Computed values

- perovskite-type NaTaO₃, (111)-oriented film under -2% biaxial strain, space group P21/c, pseudocubic setting with a ≤ b ≤ c: LDA (remark: the same calculation in r2SCAN+rVV10 missed its lab check; r2SCAN+rVV10 missed a lab check of how strain shifts anatase's soft mode; the soft mode is very sensitive to the pseudopotentials) soft-mode frequency along a 107 cm-1, soft-mode frequency along b 107 cm-1, soft-mode frequency along c 107 cm-1, soft-mode share of the ionic permittivity along a 0.11, soft-mode share of the ionic permittivity along b 0.39, soft-mode share of the ionic permittivity along c 0.39
- indium phosphide (InP) (F-43m), Fe on In's site at the In core of the 90° Shockley partial, Burgers vector 1/6⟨112⟩, line along ⟨110⟩, glide plane (111), core structure: glide set, with the double-period reconstruction, one defect per 16.7 Å of line: r²SCAN (remark: this method missed its lab check in Si; includes the potential of a charged line, which depends on the cell) binding energy to the dislocation (positive if they attract, Fermi level 64% of the way up the gap, charge +1 at the core and -1 in the bulk) 0.48 eV, binding energy to the dislocation (positive if they attract, charge -1) -0.16 eV
- clean RuO₂(110), etch step *OH + *OH → *O + H2O(g) (H2O forming from OH and a neighbouring OH; once the site has reacted with 2 HF), periodic surface cell, 1.18 nm² in area: r2SCAN+rVV10 (remark: not checked against measurements; other bonds change too; r2SCAN+rVV10's magnetism here may be an artefact; the initial surface may have a lower form) reaction energy (to the separated products) 3.18 eV, reaction energy (to the separated products, at the best site found) 2.04 eV, reaction energy (to the adsorbed products, before desorption) 0.89 eV
- fluorine-terminated m-HfO₂(-111) with a F surface density of 18.3 nm⁻², reaction Hf(CO)* + 4 F* → Hf vacancy + HfF4(CO)(g) at a top Hf atom (originally bonded to 6 F; already out on the surface, 6.3 Å from its lattice site), for a reconstructed variant of the surface, lateral cell area 1.31 nm²: ωB97M-V//r2SCAN+rVV10 (remark: not checked against measurements; a state may be metastable; the surface has many rebuilt forms, and lower ones may exist; the surface is metastable, as it has a lower form) desorption energy of the etch product 2.84 eV
- NbAl3 (I4/mmm): r²SCAN lattice constant a 3.835 Å, lattice constant c 8.579 Å
- the gas-phase protolysis WO2Cl2 + CH3CH2OH → WO2(CH3CH2O)Cl + HCl: r2SCAN-D4//ωB97X-D3(BJ) (remark: the same calculation in ωB97M-V missed its lab check on activation energies) activation enthalpy at 298 K (from separated reactants, singlet path) 1.7 kJ/mol
- interstitial H near the Si₃N₄/GaN(1-100) interface, on the a-Si₃N₄ side, 0.8 Å from interface 2, bonds: 1 N at charge +1, 1 Ga and 1 Si at charge -1: HSE06 (remark: one site in one model; a metastable level; this method missed its lab check) transition level above valence band of GaN (0/-1) 1.71 eV, transition level below conduction band of GaN (0/-1) 1.51 eV, transition level above valence band of amorphous Si3N4 (0/-1) 0.70 eV, transition level below conduction band of amorphous Si3N4 (0/-1) 3.74 eV
- reaction Co(tmeda)Cl2* → Co(tmeda)Cl* + Cl* on Co/Si-terminated CoSi(100) precovered with 10.2 H per nm², 1.56 nm² cell, tmeda: tetramethylethylenediamine: rev-vdW-DF2 (remark: this method missed its lab check on clean surfaces' barriers) activation barrier from the adsorbed reactant 0.12 eV, energy of the transition state relative to the gas-phase reactant -1.37 eV
- tetragonal ZrO₂ (P42/nmc) doped with carbon on 3.12% of the anion sites, charge-balanced by oxygen vacancies on 3.12% of the O sites, Zr₃₂C₂O₆₀ supercell, zero stress: PBEsol (remark: not checked against measurements) shortest edge of the pseudocubic cell 5.082 Å, middle edge of the pseudocubic cell 5.088 Å, longest edge of the pseudocubic cell 5.137 Å
- isolated Co adatom on Mo(110) with 25% Mg in the top layer: RPBE (remark: the same calculation in r2SCAN+rVV10 missed its lab check on metal adatoms; functionals disagree on its spin; the added element's arrangement is assumed) adsorption energy from the free atom (negative if bound) -4.037 eV
- reactant adduct in the vapor-phase ligand-exchange step HfF₄ + SiCl(CH₃)₃ → HfClF₃ + SiF(CH₃)₃, singlet state: PBE0-D3(BJ)//ωB97X-D3(BJ) (remark: not checked against measurements) enthalpy at 298 K relative to the separated reactants -39.0 kJ/mol
- N in-diffusion at Ir(211) (stepped surface), θ_N = 5.5 nm⁻² (4 atoms/cell), least-bound atom, IS: lowest subsurface minimum at depth ≤ 2.15 Å, FS: lowest minimum at depth 2.15–4.3 Å, rest of the adlayer still adsorbed: rev-vdW-DF2 (remark: not checked against measurements) overall barrier (without zero-point energy) 2.47 eV, zero-point correction to the barrier -0.02 eV, rate prefactor (300 °C) 7.8e+12 s⁻¹
- a-InGaZnO (In:Ga:Zn = 1:3:6), O atom (bonded to 1 In, 1 Ga and 1 Zn; 3.33 Å from the defect) at an O vacancy holding two H (charge +2; as one H on metal and a hydroxyl; the missing O was bonded to 3 In and 1 Zn; nearest metals In at 2.2 Å, In at 2.4 Å, Zn at 2.5 Å, In at 3.1 Å and In at 3.2 Å): r²SCAN (remark: such values missed their lab check; a learned potential made the glass) quadrupole coupling C_Q of ¹⁷O 5.06 MHz, field-gradient asymmetry η 0.67
- Ge(001)-2×1 surface without adsorbates, gain peak (mostly the antisymmetric P-H stretch of PH2 bonded to Ge) in the infrared difference spectrum (after less before, reacting groups only, field normal to the surface, 20 cm-1 line width) of the step PH3(g) → PH2* + H* (at the two atoms of one dimer (bare Ge and bare Ge)), computational cell 2.6 nm² in area: r2SCAN+rVV10 (remark: the product may have lower forms) harmonic wavenumber 2360 cm-1
- fluorinated monoclinic HfO₂(-111) with a surface F density of 18.3 × 10¹⁴ cm⁻², I atom (bonded to Hf, and to Hf of the surface) of intact adsorbed HfI4, adsorbed at a surface density of 0.76 × 10¹⁴ per cm²: r2SCAN on r2SCAN+rVV10 geometries (remark: the surface is metastable, as it has a lower form; at best metastable, as a reacted form is lower; a bond of the surface opens) Bader charge of I (ground state) -0.49 e, Bader charge of I (with the core hole, counting its charge) 0.11 e, adsorbate's gain of Bader electrons with the core hole (which overstates the charge transfer) 0.24
- zinc selenide (ZnSe), P-for-Se substitution, net magnetization 1 μB (q = 0), 0 μB (q = -1): HISS (remark: this method missed its lab check) transition level above valence band (0/-1) 0.53 eV, transition level below conduction band (0/-1) 2.33 eV; vs expt.: ZnSe (F-43m): defect level above the valence band 85 meV (for P, acceptor, shallower of two levels, approximate value), defect level above the valence band 90 meV (for P, shallow acceptor, approximate)
- reaction Pt(MeCp)(CH3)3(g) + 41/2 O3(g) → Pt(s) + 9 CO2(g) + 11/2 H2(g) + 41/2 O2(g) + 5/2 H2O(g): ωB97M-V with measured sublimation enthalpies (remark: this method missed its lab check) reaction enthalpy at 298 K -82.98 eV
- palladium silicide (Pd₂Si) (P-62m), vacancy-mediated migration of Mg, substituting for Pd, as a complex with a vacant Pd site: RPBE on r2SCAN geometries (remark: not checked against measurements; the whole cell distorts, so it may depend on the cell's size; activation energies built on it missed their lab check) migration barrier (within the (001) plane) 1.07 eV, upper bound on the migration barrier (in all three dimensions) 1.36 eV, top of the highest hop in which the guest moves (above the lowest guest-vacancy pair) 0.42 eV
- a-SiOCN containing 11 at.% H (Si₄₀O₄₀N₁₈C₁₀H₁₄ cell), reaction Si-N + H2S → Si-SH + H-N of one molecule with one Si-N bond, with the molecule beside the bond before reaction, for one typical 1.81 Å Si–N bond, attacked Si bonded to 2 O and 2 N, leaving N to 3 Si at 106° and 127° to the bond: r2SCAN+rVV10 (remark: the glass is a bond-switching model) distance from the attacked Si to the leaving N 1.80 Å, distance from the attacked Si to the molecule's S 4.57 Å, distance from the molecule's S to the transferred H 1.34 Å, distance from the leaving N to the transferred H 4.92 Å
- reaction Rh(acac)(cod)(g) + 19 H2O(g) → Rh(s) + 8 CO2(g) + 5 CO(g) + 57/2 H2(g), acac: acetylacetonate, cod: 1,5-cyclooctadiene: CCSD(T) with measured sublimation enthalpies reaction enthalpy at 298 K 12.55 eV
- BaZrO₃ (perovskite, 8 f.u.) with 1 Zn-for-Zr and 2 Nb-for-Zr substitutions, most stable of the configurations tested, unstressed P4/m structure: r2SCAN+rVV10 (remark: not checked against measurements; its symmetry isn't settled) effective coordination number of Zn 5.8, largest displacement of Zn from its ideal site 0.00 Å, mean bond length of Nb 1.996 Å, shortest bond of Nb 1.954 Å, effective coordination number of Nb 5.9, largest displacement of Nb from its ideal site 0.00 Å
- bare bixbyite Y2O3(111), reaction Y* + 3 Hacnac(g) → Y vacancy holding 3 H + Y(acnac)3(g) (acnac = 4-iminopent-2-en-2-olate) at a top Y atom (originally bonded to 5 O), 1.94 nm² cell: HSE06-D3(BJ)//r2SCAN+rVV10 (remark: r2SCAN+rVV10 missed its lab check on which materials etch) overall reaction energy per atom removed -0.51 eV
- AlN(10-10) surface with one terminal Al-F bond per top-layer Al and one terminal N-H bond per top-layer N, etch step *Al + *NH2 + HCl(g) → *Al-Cl + NH3(g) (HCl turning NH2 into NH3; once the site has reacted with 1 HCl), simulation box with 0.93 nm² in-plane area: r2SCAN+rVV10 (remark: not checked against measurements; a higher saddle may lie on the way; includes the relief of any strain from the step before; the saddle covers only a later part of the step) activation barrier (from the adsorbed state) 2.33 eV, transition-state energy (relative to the separated reactants) 1.94 eV
- monoclinic gallium oxide, Ga monovacancy complexed with a S-for-O substitution, mean bond lengths 1.84 Å to the 4 O neighbours of the Ga site and 1.87 Å to the 3 Ga neighbours of the O site, net magnetization 1 μB at charge 0 and 0 μB at charge -1: HISS (remark: the same atoms are lower as another defect; such values missed their lab check) vertical emission energy if radiative (electron capture at charge 0) 0.42 eV, vertical photoionization energy (electron release from charge -1) 3.19 eV